r2SCAN gives an O vacancy near the interface of amorphous La2O3 on amorphous SiO2 (6.1 Å into the amorphous La2O3 from interface 1) (remark: one site in one model; a nearby site is lower; a lower state of another sort isn't counted; includes a wider rearrangement of the stack; a lower structure may be missing; the same calculation in HSE06 missed its lab check) a (+2/+1) charge transition level above the a-La2O3 VBM of 2.58 eV.
HSE06 gives interstitial-type H defect near the boundary of non-crystalline La2O3 on non-crystalline HfO2 (on the a-La2O3 side, 6.3 Å from interface 2, bonds: 1 O at charge +1, 4 La at charge -1) (remark: one site in one model; a metastable level; the H stays a proton, with its electrons on the stack's own atoms; this method missed its lab check) a (+1/0) charge transition level above the a-La2O3 VBM of 4.04 eV, a CTL (+1/0) depth below the a-La2O3 CBM of 0.68 eV, a (+1/0) charge transition level above the a-HfO2 VBM of 4.75 eV and a CTL (+1/0) depth below the a-HfO2 CBM of 0.80 eV.